film of Ta3Pd on a-SiO2 by r2SCAN with HSE06 band edges (remark: a learned potential made the glass; doubtful) => hole Schottky barrier 5.102 eV
film of crystalline ZrAlN2 on a-ZrO2, with 2 O/nm² at the interface by r2SCAN with HSE06 band edges (remark: a learned potential made the glass; doubtful) => hole Schottky barrier 4.333 eV
BeSr on amorphous Al2O3 by r2SCAN with HSE06 band edges (remark: a learned potential made the glass; doubtful) => hole Schottky barrier 5.151 eV
NiAs-type RhTe(10-11) contact on monoclinic Bi2Se3O10(11-1) by r2SCAN+rVV10 with HSE06 band edges (remark: this method failed a lab check: a barrier's change between two metals on one substrate) => hole Schottky barrier 2.97 eV
amorphous Si0.9P0.1O1.76N0.2 on GaN by r2SCAN with hybrid band edges (remark: a learned potential made the glass) => valence band offset (VBO, hole barrier) 1.68 eV
crystalline HfW on amorphous HfO2 by r2SCAN with HSE06 band edges (remark: a learned potential made the glass; doubtful) => hole Schottky barrier 4.23 eV
amorphous Si0.8In0.2O1.16N0.5 on GaN by r2SCAN with hybrid band edges (remark: a learned potential made the glass) => valence band offset (VBO, hole barrier) 0.588 eV
largely disordered Y3Nb on amorphous ZrO2 with 4.5 O/nm² between them by r2SCAN with HSE06 band edges (remark: a learned potential made the glass; doubtful) => hole Schottky barrier 4.395 eV
GaN–a-Sc0.8Al0.2O1.29N0.14 interface by r2SCAN with hybrid band edges (remark: a learned potential made the glass) => valence band offset (VBO, hole barrier) 0.355 eV
GaN–a-Al0.6Mg0.4O1.3 interface by r2SCAN with hybrid band edges (remark: a learned potential made the glass) => valence band offset (VBO, hole barrier) 1.918 eV
amorphous La0.8Mg0.2O1.4 on GaN by r2SCAN with hybrid band edges (remark: a learned potential made the glass) => valence band offset (VBO, hole barrier) 0.346 eV
film of Pb3Pd on a-HfO2 by r2SCAN with HSE06 band edges (remark: a learned potential made the glass; doubtful) => hole Schottky barrier 3.637 eV
film of largely disordered CrHf on a-HfSiO4, with 7 O/nm² at the interface by r2SCAN with HSE06 band edges (remark: a learned potential made the glass; doubtful) => hole Schottky barrier 4.792 eV
film of ReZn on a-HfO2 by r2SCAN with HSE06 band edges (remark: a learned potential made the glass; doubtful) => hole Schottky barrier 4.085 eV
monolayer BiOCl on TiN(110) by r2SCAN+rVV10 with HSE06 band edges (remark: the sheet didn't stay whole; this method failed a lab check: a barrier's change between two contacts, against spectra) => hole Schottky barrier 3.594 eV
GaN–a-Dy0.8Si0.2O1.6 interface by r2SCAN with hybrid band edges (remark: a learned potential made the glass; 4f levels left out) => valence band offset (VBO, hole barrier) 0.889 eV